Task: estimate the r2SCAN+rVV10 result for Hg2Cd2TeSe3 (C2, No. 5) (temperature: 300).
Answer: lattice contribution to the c-axis thermal conductivity at 300 K from Boltzmann transport theory at the r2SCAN level 0.43 W/(m K)

Q: What does r2SCAN give for CsMgSb (P4/nmm, No. 129) (temperature: 300)?
A: The lattice contribution to the c-axis thermal conductivity at 300 K from Boltzmann transport theory at the r2SCAN level is 0.80 W/(m K).

Q: What does r2SCAN give for AgSbO3 (silver antimonate) (Pnn2, No. 34) (temperature: 300)?
A: The lattice contribution to the c-axis thermal conductivity at 300 K from Boltzmann transport theory at the r2SCAN level is 0.74 W/(m K).

Task: estimate the r2SCAN result for ZnTa2O6 (zinc tantalate) (R3, No. 146) (temperature: 300).
Answer: lattice contribution to the c-axis thermal conductivity at 300 K from Boltzmann transport theory at the r2SCAN level 3.37 W/(m K)

Task: estimate the r2SCAN+rVV10 result for Cu2MoTe4 (I-42m, No. 121) (temperature: 300).
Answer: lattice contribution to the c-axis thermal conductivity at 300 K from Boltzmann transport theory at the r2SCAN level 1.32 W/(m K)